Compound	Symmetry	System	expt.	Functional	Result
Fe$_2$CuAuP$_2$	P2$_1$/m	-	-	r2SCAN+rVV10	ρ 9.68 g/cm³; energy above the convex hull of competing phases 291 meV/atom; cohesive energy 4.20 eV/atom; DOS(E$_F$) 0.43 per eV per atom
Sr$_2$YBiSe$_5$	Cm	-	-	r2SCAN	ρ 5.09 g/cm³; energy above the convex hull of competing phases 30 meV/atom; cohesive energy 4.28 eV/atom
Ca$_3$La$_2$N$_4$	Cc	-	-	r2SCAN	ρ 4.30 g/cm³; energy above the convex hull of competing phases 45 meV/atom; cohesive energy 4.86 eV/atom
Ba$_3$ScPtBi$_4$	C2/m	no spin	-	r2SCAN	ρ 7.36 g/cm³; cohesive energy 3.70 eV/atom; DOS(E$_F$) 0.118 per eV per atom
anatase (titanium(IV) oxide)	-	-	density = 3.893 g/cm³ (anatase, 298 K, X-ray diffraction), cohesive energy = 6.5625 eV per atom (anatase, 0 K)	r2SCAN	ρ 3.88 g/cm³; energy above the convex hull of competing phases -151 meV/atom; cohesive energy 6.78 eV/atom
Cu$_5$C$_2$S	P1	-	-	r2SCAN	ρ 6.14 g/cm³; energy above the convex hull of competing phases 57 meV/atom; cohesive energy 4.73 eV/atom; DOS(E$_F$) 0.18 per eV per atom
Sr$_5$ZnP$_4$	Pnma	no spin	-	r2SCAN	ρ 3.84 g/cm³; cohesive energy 3.62 eV/atom
Li$_2$FeF$_4$	Fdd2	-	-	r2SCAN+U	ρ 3.20 g/cm³; energy above the convex hull of competing phases 52 meV/atom
RuSi$_2$O$_6$	P2$_1$/c	-	-	r2SCAN	ρ 3.78 g/cm³; energy above the convex hull of competing phases 97 meV/atom; cohesive energy 5.95 eV/atom; DOS(E$_F$) 0.15 per eV per atom
Li$_4$AsN$_3$	Ibca	-	-	r2SCAN	ρ 3.18 g/cm³; energy above the convex hull of competing phases -3 meV/atom; cohesive energy 3.49 eV/atom
CaLuCo2C2	P-4m2	-	-	r2SCAN	ρ 6.50 g/cm³; cohesive energy 5.36 eV/atom; DOS(E$_F$) 0.525 per eV per atom
Hf$_2$CO$_2$	P2$_1$/m	-	-	r2SCAN+rVV10	ρ 11.30 g/cm³; energy above the convex hull of competing phases 91 meV/atom; cohesive energy 8.03 eV/atom; DOS(E$_F$) 0.04 per eV per atom